First-principles data

| Crystal | Space group | System | Theory | Remark | Principal ¹⁷O hyperfine value (smallest in size) [MHz] | Principal ¹⁷O hyperfine value (middle in size) [MHz] | Principal ¹⁷O hyperfine value (largest in size) [MHz] | Core-polarization part of the isotropic ¹⁷O hyperfine coupling [MHz] |
|---|---|---|---|---|---|---|---|---|
| α-Al2O3 | R-3c | F on O's site next to Mg on Al's site, charge +1, spin 1/2, about C1 symmetry, nucleus: O with 4 Al at 1.87 to 2.03 Å, 2.49 Å from the atom with the most spin | HSE06 | HSE06, which gave the structure, may spread the hole too far | 8.50 | 8.58 | -68.1 | 21.3 |